Calculated properties

[DFT-r2SCAN] InGaZnO₄ (amorphous, quench rate = 270 K/ps), H atom (neighbours Ga at 1.68 Å (which has 2 O), Ga at 1.85 Å (4 O); nearest O at 2.33 and 2.52 Å) at an O vacancy with one H 2.7 Å away (charge -1; as H on metal; the missing O was bonded to 1 In, 1 Ga and 1 Zn; the metals nearest to the vacant site are In at 1.3 Å, Ga at 1.6 Å, Zn at 2.7 Å, In at 3.1 Å and Ga at 3.4 Å) (remark: such values missed their lab check, which had only other elements; a learned potential made the glass; metals trap two of the electrons, and in HSE06 such forms are almost never as stable as charge +1): ²H NMR quadrupolar coupling parameter C_Q = 0.069 MHz, quadrupolar asymmetry = 0.12
[RPBE on rescaled r2SCAN geometries] hexagonal hafnium metal (Hf) [#194], C interstitial, most stable site, C next to 6 Hf, C taken from CH4 with release of H2 (remark: the same calculation in r2SCAN missed its lab check on heats of solution): solution energy E_sol excluding zero-point energy = -0.44 eV, solution energy including r2SCAN zero-point energy = -0.98 eV
[rev-vdW-DF2] hfac ligand loss from Rh(hfac)(CO)₂* to give Rh(CO)₂* and hfac* on Rh(100), hfac: hexafluoroacetylacetonate (remark: the saddle has no imaginary mode on a rigid slab; the barrier may be too low, as DFT didn't follow the whole path): breaking Rh-O bond distance at the TS = 2.82 Å, net QTAIM charge on the adsorbate in the transition state = -1.35 e, E_ZPE(TS) − E_ZPE(IS) = -0.04 eV
[LAK on r2SCAN geometries] amorphous indium gallium zinc oxide with an atomic ratio of In:Ga:Zn = 2:3:1, O atom (bonded to 2 Ga and 1 Zn; 3.96 Å from the defect) at an O vacancy holding one H (charge +1; as H on metal; the missing O was bonded to 1 In and 2 Ga; nearest metals Ga at 1.6 Å, In at 2.5 Å, Ga at 2.8 Å, Ga at 2.8 Å and In at 3.2 Å) (remark: such values missed their lab check; a learned potential made the glass; includes a lasting rearrangement of the glass): ¹⁷O quadrupolar coupling constant C_Q = 5.63 MHz
[HISS] C_O accompanied by added H near the interface of an a-SiO₂ layer on a-InGaZnO₄ (model #2), 3.7 Å into the amorphous InGaZnO4 from interface 1 (remark: one site in one model; includes a wider rearrangement of the stack; an unsure charge correction; the passivant doesn't stay bonded at the defect; its depth differs with its charge; not checked against measurements): dissociation energy for release of a free H atom, E_F = E_VBM of a-InGaZnO₄ = 5.20 eV, energy released on binding a free H atom, with the Fermi level at mid-gap of amorphous InGaZnO₄ = 3.43 eV
[DFT-r2SCAN] amorphous indium gallium zinc oxide with an atomic ratio of In:Ga:Zn = 1:3:6, H atom (neighbours Zn at 1.63 Å (which has 2 O), Zn at 1.69 Å (3 O); nearest O at 2.59 and 2.66 Å) at an O vacancy holding one H (charge 0; as H on metal; the missing O was bonded to 1 Ga and 3 Zn; nearest metals Zn at 1.6 Å, Ga at 1.8 Å, Zn at 2.2 Å, Zn at 2.7 Å and Zn at 3.5 Å) (remark: not checked against measurements; a learned potential made the glass; this form is never the stable one in HSE06): Fermi contact term of the ¹H hyperfine interaction = 161 MHz, weakest principal hyperfine coupling to the hydrogen-1 nucleus = 158 MHz, ¹H A-tensor principal value (middle by absolute value) = 160 MHz, ¹H hyperfine coupling tensor principal component (largest in magnitude) = 165 MHz
[r2SCAN+rVV10//rev-vdW-DF2] IrCl₃ on Al/Ir(111) at an Al precoverage of 11.6 atoms/nm², 1.03 nm² cell (remark: the same calculation in rev-vdW-DF2 missed its lab check on clean surfaces; an adsorbed state may be short-lived; it may split as it lands; the search may have missed a lower arrangement of the layer): adsorption energy, with more negative values meaning stronger binding = -6.17 eV
[HSE06 ΔSCF on r2SCAN geometries] monoclinic hafnium(IV) oxide, complex formed by a Cu interstitial and In at the Hf position, charge 0, atom: In with 7 O at 2.13 to 2.47 Å and 1 Cu at 2.46 Å, part of the defect (remark: such values missed their lab check, which had only other elements): In 3d core-level binding energy shift relative to substitutional In on the Hf site in charge state -1 = 0.33 eV